Relaxed structures from a DFT study of CH3CNC(CH2)CH2 adsorbed on Co/Si-terminated CoSi2(110)

They can include metastable forms and reference structures, such as a clean host or a free molecule. Learned potentials proposed many of the starting structures, and made any amorphous part.

A slab (C5Co30H7NSi60), relaxed in rev-vdW-DF2 with the first 54 atoms held:
103
Lattice="11.3475 0 0 -3.7825 10.6985 0 0 0 25" pbc="T T F"
Co 0 0 6
Si 6.935 0.446 6
Si 9.456 1.337 6
Co 5.043 1.783 6
Si 0.63 2.229 6
Si 3.152 3.12 6
Co -1.261 3.566 6
Si 5.674 4.012 6
Si 8.195 4.904 6
Co 3.783 5.349 6
Si -0.63 5.795 6
Si 1.891 6.687 6
Co -2.522 7.132 6
Si 4.413 7.578 6
Si 6.935 8.47 6
Co 2.522 8.915 6
Si -1.891 9.361 6
Si 0.63 10.253 6
Si 1.261 0.446 7.891
Co 8.195 0.892 7.891
Si 3.783 1.337 7.891
Si 6.304 2.229 7.891
Co 1.891 2.675 7.891
Si 8.826 3.12 7.891
Si 0 4.012 7.891
Co 6.935 4.458 7.891
Si 2.522 4.904 7.891
Si 5.043 5.795 7.891
Co 0.63 6.241 7.891
Si 7.565 6.687 7.891
Si -1.261 7.578 7.891
Co 5.674 8.024 7.891
Si 1.261 8.47 7.891
Si 3.782 9.361 7.891
Co -0.63 9.807 7.891
Si 6.304 10.253 7.891
Co 0 0 9.783
Si 6.935 0.446 9.783
Si 9.456 1.337 9.783
Co 5.043 1.783 9.783
Si 0.63 2.229 9.783
Si 3.152 3.12 9.783
Co -1.261 3.566 9.783
Si 5.674 4.012 9.783
Si 8.195 4.904 9.783
Co 3.783 5.349 9.783
Si -0.63 5.795 9.783
Si 1.891 6.687 9.783
Co -2.522 7.132 9.783
Si 4.413 7.578 9.783
Si 6.935 8.47 9.783
Co 2.522 8.915 9.783
Si -1.891 9.361 9.783
Si 0.63 10.253 9.783
Co 8.208 0.879 11.627
Co 6.981 4.439 11.626
Si 5.098 5.787 11.621
Si 7.514 6.688 11.64
Co 5.641 8.039 11.591
Co -0.602 9.841 11.603
Si 1.273 0.406 11.65
Si 3.807 1.343 11.685
Si 6.328 2.22 11.686
Co 1.873 2.682 11.74
Si 8.865 3.106 11.736
Si -0.026 4.016 11.712
Si 2.554 4.91 11.719
Si -1.28 7.644 11.67
Si 1.254 8.475 11.677
Si 3.751 9.353 11.705
Si 6.293 10.237 11.677
Co 0.586 6.235 11.798
Si 0.496 2.038 13.416
Si 6.958 0.419 13.541
Co 5.071 1.774 13.536
Co 3.975 5.325 13.542
Si -0.951 5.958 13.504
Co 8.597 7.42 13.46
Si 4.385 7.536 13.543
Co 2.49 8.856 13.55
Co 7.597 10.499 13.544
Si 9.436 1.225 13.583
Si 3.155 3.06 13.619
Co -1.204 3.513 13.637
Si 5.802 3.956 13.576
Si 8.141 4.984 13.572
Si 1.974 6.573 13.602
Si -1.707 9.471 13.575
Si 0.644 10.239 13.579
Si 6.581 8.426 13.687
C 2.829 4.415 14.916
N 1.665 5.27 14.902
C 0.436 4.975 15.372
C -0.468 6.137 15.366
C -0.06 3.65 15.557
H 0.026 7.082 15.624
H 0.69 2.883 15.786
H -1.383 5.983 15.951
H -0.957 3.55 16.178
H 4.298 3.61 16.296
C 3.422 4.273 16.305
H 3.732 5.256 16.699
H 2.677 3.854 17.005

A slab (C5Co30H7NSi60), relaxed in rev-vdW-DF2 with the first 54 atoms held:
103
Lattice="11.3475 0 0 -3.7825 10.6985 0 0 0 25" pbc="T T F"
Co 0 0 6
Si 6.935 0.446 6
Si 9.456 1.337 6
Co 5.043 1.783 6
Si 0.63 2.229 6
Si 3.152 3.12 6
Co -1.261 3.566 6
Si 5.674 4.012 6
Si 8.195 4.904 6
Co 3.783 5.349 6
Si -0.63 5.795 6
Si 1.891 6.687 6
Co -2.522 7.132 6
Si 4.413 7.578 6
Si 6.935 8.47 6
Co 2.522 8.915 6
Si -1.891 9.361 6
Si 0.63 10.253 6
Si 1.261 0.446 7.891
Co 8.195 0.892 7.891
Si 3.783 1.337 7.891
Si 6.304 2.229 7.891
Co 1.891 2.675 7.891
Si 8.826 3.12 7.891
Si 0 4.012 7.891
Co 6.935 4.458 7.891
Si 2.522 4.904 7.891
Si 5.043 5.795 7.891
Co 0.63 6.241 7.891
Si 7.565 6.687 7.891
Si -1.261 7.578 7.891
Co 5.674 8.024 7.891
Si 1.261 8.47 7.891
Si 3.782 9.361 7.891
Co -0.63 9.807 7.891
Si 6.304 10.253 7.891
Co 0 0 9.783
Si 6.935 0.446 9.783
Si 9.456 1.337 9.783
Co 5.043 1.783 9.783
Si 0.63 2.229 9.783
Si 3.152 3.12 9.783
Co -1.261 3.566 9.783
Si 5.674 4.012 9.783
Si 8.195 4.904 9.783
Co 3.783 5.349 9.783
Si -0.63 5.795 9.783
Si 1.891 6.687 9.783
Co -2.522 7.132 9.783
Si 4.413 7.578 9.783
Si 6.935 8.47 9.783
Co 2.522 8.915 9.783
Si -1.891 9.361 9.783
Si 0.63 10.253 9.783
Co 8.149 0.87 11.602
Co 1.928 2.689 11.59
Si 8.786 3.083 11.637
Co 6.977 4.485 11.623
Co 5.705 8.027 11.647
Co -0.675 9.829 11.64
Si 1.228 0.519 11.657
Si 3.791 1.347 11.713
Si 6.286 2.254 11.697
Si 0.022 3.962 11.667
Si 2.56 4.88 11.682
Si 5.091 5.803 11.677
Si -1.254 7.597 11.682
Si 1.233 8.478 11.709
Si 3.763 9.327 11.723
Si 6.252 10.257 11.656
Co 0.608 6.213 11.798
Si 7.625 6.714 11.763
Si 2.088 6.696 13.45
Co 11.133 0.276 13.496
Co 10.089 3.179 13.46
Co 3.891 5.303 13.529
Si -2.138 9.6 13.471
Si 6.846 0.449 13.56
Co 5.03 1.849 13.554
Si 0.834 2.298 13.591
Si 3.111 3.122 13.571
Si 5.852 4.041 13.6
Si 8.236 4.829 13.581
Si -0.727 5.448 13.561
Co -2.385 7.227 13.619
Si 4.511 7.563 13.583
Si 6.929 8.582 13.594
Co 2.524 8.921 13.599
Si 0.578 10.248 13.553
Si 9.066 1.175 13.759
N -0.875 7.997 14.846
C -0.763 9.466 14.805
C 1.538 7.591 15.235
C 0.124 7.234 15.267
H 1.764 8.699 15.324
C -0.177 5.791 15.386
H 0.678 5.182 15.705
H -1.059 5.589 16.01
H 2.165 7.052 15.956
H 2.851 0.496 16.093
C -0.861 10.101 16.181
H -1.755 9.734 16.713
H 0.024 9.864 16.797

A slab (C5Co30H7NSi60), relaxed in rev-vdW-DF2 with the first 54 atoms held:
103
Lattice="11.3475 0 0 -3.7825 10.6985 0 0 0 25" pbc="T T F"
Co 0 0 6
Si 6.935 0.446 6
Si 9.456 1.337 6
Co 5.043 1.783 6
Si 0.63 2.229 6
Si 3.152 3.12 6
Co -1.261 3.566 6
Si 5.674 4.012 6
Si 8.195 4.904 6
Co 3.783 5.349 6
Si -0.63 5.795 6
Si 1.891 6.687 6
Co -2.522 7.132 6
Si 4.413 7.578 6
Si 6.935 8.47 6
Co 2.522 8.915 6
Si -1.891 9.361 6
Si 0.63 10.253 6
Si 1.261 0.446 7.891
Co 8.195 0.892 7.891
Si 3.783 1.337 7.891
Si 6.304 2.229 7.891
Co 1.891 2.675 7.891
Si 8.826 3.12 7.891
Si 0 4.012 7.891
Co 6.935 4.458 7.891
Si 2.522 4.904 7.891
Si 5.043 5.795 7.891
Co 0.63 6.241 7.891
Si 7.565 6.687 7.891
Si -1.261 7.578 7.891
Co 5.674 8.024 7.891
Si 1.261 8.47 7.891
Si 3.782 9.361 7.891
Co -0.63 9.807 7.891
Si 6.304 10.253 7.891
Co 0 0 9.783
Si 6.935 0.446 9.783
Si 9.456 1.337 9.783
Co 5.043 1.783 9.783
Si 0.63 2.229 9.783
Si 3.152 3.12 9.783
Co -1.261 3.566 9.783
Si 5.674 4.012 9.783
Si 8.195 4.904 9.783
Co 3.783 5.349 9.783
Si -0.63 5.795 9.783
Si 1.891 6.687 9.783
Co -2.522 7.132 9.783
Si 4.413 7.578 9.783
Si 6.935 8.47 9.783
Co 2.522 8.915 9.783
Si -1.891 9.361 9.783
Si 0.63 10.253 9.783
Co 8.197 0.878 11.636
Co 1.905 2.674 11.602
Co 0.614 6.246 11.643
Co -0.643 9.834 11.606
Si 1.248 0.458 11.689
Si 3.786 1.346 11.666
Si 6.316 2.201 11.67
Si 8.84 3.099 11.686
Si 0.019 4.015 11.674
Co 6.942 4.451 11.736
Si 2.504 4.909 11.691
Si 7.582 6.669 11.696
Si -1.241 7.605 11.652
Co 5.654 8 11.74
Si 1.239 8.476 11.662
Si 3.766 9.368 11.693
Si 6.303 10.265 11.677
Si 4.976 5.785 11.773
Si 5.575 3.98 13.446
Si 7.089 8.55 13.377
Si 6.904 0.462 13.53
Si 9.456 1.34 13.511
Co 5.011 1.781 13.525
Co -1.173 3.528 13.516
Si 8.347 4.924 13.542
Co -2.44 7.224 13.502
Co 2.446 8.945 13.514
Si 0.577 10.265 13.534
Co 0.009 0.038 13.569
Si 0.714 2.24 13.551
Si 3.092 3.046 13.553
Si -0.615 5.782 13.611
Si 1.821 6.732 13.555
Si 4.315 7.605 13.586
Si -1.826 9.433 13.568
Co 3.584 5.274 13.69
N 6.046 5.013 14.901
C 7.334 5.33 15.081
C 4.879 5.722 15.371
C 4.913 7.222 15.409
H 5.883 7.65 15.692
C 3.763 4.975 15.782
H 3.891 3.922 16.036
H 4.147 7.607 16.096
H 2.954 5.492 16.3
H 7.855 7.055 16.315
C 7.817 5.954 16.356
H 8.845 5.617 16.555
H 7.168 5.667 17.199

A slab (C5Co30H7NSi60), relaxed in rev-vdW-DF2 with the first 54 atoms held:
103
Lattice="11.3475 0 0 -3.7825 10.6985 0 0 0 25" pbc="T T F"
Co 0 0 6
Si 6.935 0.446 6
Si 9.456 1.337 6
Co 5.043 1.783 6
Si 0.63 2.229 6
Si 3.152 3.12 6
Co -1.261 3.566 6
Si 5.674 4.012 6
Si 8.195 4.904 6
Co 3.783 5.349 6
Si -0.63 5.795 6
Si 1.891 6.687 6
Co -2.522 7.132 6
Si 4.413 7.578 6
Si 6.935 8.47 6
Co 2.522 8.915 6
Si -1.891 9.361 6
Si 0.63 10.253 6
Si 1.261 0.446 7.891
Co 8.195 0.892 7.891
Si 3.783 1.337 7.891
Si 6.304 2.229 7.891
Co 1.891 2.675 7.891
Si 8.826 3.12 7.891
Si 0 4.012 7.891
Co 6.935 4.458 7.891
Si 2.522 4.904 7.891
Si 5.043 5.795 7.891
Co 0.63 6.241 7.891
Si 7.565 6.687 7.891
Si -1.261 7.578 7.891
Co 5.674 8.024 7.891
Si 1.261 8.47 7.891
Si 3.782 9.361 7.891
Co -0.63 9.807 7.891
Si 6.304 10.253 7.891
Co 0 0 9.783
Si 6.935 0.446 9.783
Si 9.456 1.337 9.783
Co 5.043 1.783 9.783
Si 0.63 2.229 9.783
Si 3.152 3.12 9.783
Co -1.261 3.566 9.783
Si 5.674 4.012 9.783
Si 8.195 4.904 9.783
Co 3.783 5.349 9.783
Si -0.63 5.795 9.783
Si 1.891 6.687 9.783
Co -2.522 7.132 9.783
Si 4.413 7.578 9.783
Si 6.935 8.47 9.783
Co 2.522 8.915 9.783
Si -1.891 9.361 9.783
Si 0.63 10.253 9.783
Co 1.919 2.699 11.6
Co 0.612 6.224 11.579
Si -1.249 7.6 11.639
Co 5.717 8.05 11.614
Si 1.203 8.444 11.632
Si 3.801 9.273 11.641
Co -0.666 9.827 11.629
Si 1.23 0.493 11.716
Si 3.771 1.334 11.676
Si 6.26 2.23 11.731
Si 8.842 3.093 11.711
Si 0.006 3.99 11.696
Si 2.513 4.921 11.681
Si 5.058 5.818 11.708
Si 7.555 6.722 11.661
Si 6.298 10.287 11.689
Co 8.117 0.849 11.756
Co 6.938 4.447 11.826
Si 6.737 0.082 13.432
Si 8.421 5.01 13.413
Co 3.685 5.53 13.536
Si -0.61 5.862 13.52
Co -2.501 7.245 13.468
Co 2.524 8.559 13.463
Co 11.207 0.235 13.597
Co 5 1.708 13.568
Si 0.851 2.349 13.593
Si 3.176 3.168 13.565
Co -1.112 3.523 13.623
Si 4.63 7.638 13.599
Si 6.951 8.601 13.557
Si -1.955 9.514 13.571
Si 0.572 10.075 13.562
Si 9.144 1.485 13.675
Si 5.535 4.022 13.671
Si 1.624 6.496 13.69
C 6.609 1.18 14.889
N 7.731 2.067 14.882
C 8.782 4.165 15.188
C 7.615 3.316 15.322
H 9.769 3.605 15.368
C 6.31 3.962 15.532
H 6.419 4.983 15.925
H 8.816 5.033 15.858
H 5.576 3.405 16.121
H 1.73 10.533 16.172
C 6.118 0.748 16.254
H 5.493 1.503 16.761
H 6.98 0.537 16.912

A slab (C5Co30H7NSi60), relaxed in rev-vdW-DF2 with the first 54 atoms held:
103
Lattice="11.3475 0 0 -3.7825 10.6985 0 0 0 25" pbc="T T F"
Co 0 0 6
Si 6.935 0.446 6
Si 9.456 1.337 6
Co 5.043 1.783 6
Si 0.63 2.229 6
Si 3.152 3.12 6
Co -1.261 3.566 6
Si 5.674 4.012 6
Si 8.195 4.904 6
Co 3.783 5.349 6
Si -0.63 5.795 6
Si 1.891 6.687 6
Co -2.522 7.132 6
Si 4.413 7.578 6
Si 6.935 8.47 6
Co 2.522 8.915 6
Si -1.891 9.361 6
Si 0.63 10.253 6
Si 1.261 0.446 7.891
Co 8.195 0.892 7.891
Si 3.783 1.337 7.891
Si 6.304 2.229 7.891
Co 1.891 2.675 7.891
Si 8.826 3.12 7.891
Si 0 4.012 7.891
Co 6.935 4.458 7.891
Si 2.522 4.904 7.891
Si 5.043 5.795 7.891
Co 0.63 6.241 7.891
Si 7.565 6.687 7.891
Si -1.261 7.578 7.891
Co 5.674 8.024 7.891
Si 1.261 8.47 7.891
Si 3.782 9.361 7.891
Co -0.63 9.807 7.891
Si 6.304 10.253 7.891
Co 0 0 9.783
Si 6.935 0.446 9.783
Si 9.456 1.337 9.783
Co 5.043 1.783 9.783
Si 0.63 2.229 9.783
Si 3.152 3.12 9.783
Co -1.261 3.566 9.783
Si 5.674 4.012 9.783
Si 8.195 4.904 9.783
Co 3.783 5.349 9.783
Si -0.63 5.795 9.783
Si 1.891 6.687 9.783
Co -2.522 7.132 9.783
Si 4.413 7.578 9.783
Si 6.935 8.47 9.783
Co 2.522 8.915 9.783
Si -1.891 9.361 9.783
Si 0.63 10.253 9.783
Co 8.237 0.919 11.624
Co 6.965 4.462 11.648
Co 0.585 6.264 11.64
Co 5.627 8.003 11.602
Co -0.594 9.822 11.591
Si 6.264 10.215 11.638
Si 1.283 0.397 11.667
Si 3.82 1.315 11.682
Si 6.352 2.238 11.677
Si 0.006 4.031 11.683
Si 2.493 4.913 11.709
Si 5.022 5.761 11.724
Si 7.513 6.691 11.656
Si -1.294 7.652 11.656
Si 1.269 8.48 11.713
Si 3.764 9.386 11.697
Co 1.868 2.648 11.798
Si 8.886 3.148 11.763
Co 5.15 1.74 13.528
Si 3.347 3.131 13.451
Si -0.879 6.034 13.468
Co 8.612 7.41 13.495
Co 7.568 10.313 13.46
Si 7.108 0.475 13.598
Si 9.497 1.264 13.581
Si 0.534 1.883 13.562
Co -1.126 3.66 13.619
Si 5.77 3.999 13.583
Si 8.189 5.017 13.595
Co 3.783 5.356 13.6
Si 1.837 6.682 13.554
Si 4.325 7.581 13.559
Co 2.508 8.98 13.553
Si -1.686 9.432 13.592
Si 0.591 10.257 13.57
Si 6.545 8.308 13.757
N 0.382 4.432 14.848
C 0.493 5.901 14.805
C 2.795 4.028 15.236
C 1.382 3.67 15.268
H 3.023 5.136 15.325
C 1.084 2.227 15.387
H 1.939 1.618 15.706
H 0.201 2.022 16.01
H 3.423 3.491 15.957
H 0.331 7.634 16.086
C 0.389 6.539 16.179
H -0.513 6.184 16.705
H 1.267 6.296 16.803
